Computed values

Formula	Symmetry	Functional	Arithmetic mean of the Voigt and Reuss shear moduli [GPa]	Isotropic Young's modulus in the Voigt–Reuss–Hill (VRH) scheme [GPa]	Second-order elastic constant C11 [GPa]	Second-order elastic constant C12 [GPa]	Second-order elastic constant C13 [GPa]	Second-order elastic constant C33 [GPa]
V7Ag intermetallic	I4/mmm	MACE-MPA-0 (machine-learned potential)	41.44	113.3	191.9	115.5	116.3	198.0